BaSrZrSnO6 [I4/mmm] by GGA-PBE (remark: doubtful: it includes the strain energy of another functional's geometry) → enthalpy of mixing ΔH_mix from the P4/mmm end members Ba2ZrSnO6 and Sr2ZrSnO6 2.643 meV atom⁻¹